Computed values

GaB4As5 (I-4, #82) by r2SCAN with spin-orbit coupling → spin-orbit split-off energy ΔSO (r2SCAN) 0.257 eV, r²SCAN spin-splitting energy ΔE at the VBM 0.000 meV, r²SCAN linear spin-splitting constant α_VBM 0.00 eV Å, Rashba character of the spin texture around the valence band maximum in r²SCAN 0.00 %, conduction-band-edge spin splitting calculated with r²SCAN 1 meV
chalcopyrite In0.5Al0.5As by r2SCAN with spin-orbit coupling → spin-orbit split-off energy ΔSO (r2SCAN) 0.312 eV, r²SCAN spin-splitting energy ΔE at the VBM 0.000 meV, r²SCAN linear spin-splitting constant α_VBM 0.05 eV Å, Rashba character of the spin texture around the valence band maximum in r²SCAN 0.00 %, conduction-band-edge spin splitting calculated with r²SCAN 0.000 meV